DFT results

Calculations on Ge-site Cd (Cd_Ge) in rutile germanium(IV) oxide in P42/mnm, #136 (charge 0, spin 1, about D2h symmetry) with r2SCAN on HSE06 geometries yield a combined contribution of all cadmium atoms to the net spin magnetisation of 0.32 electrons, a combined contribution of all germanium atoms to the net spin magnetisation of -0.02 electrons and a combined contribution of all oxygen atoms to the net spin magnetisation of 1.70 electrons.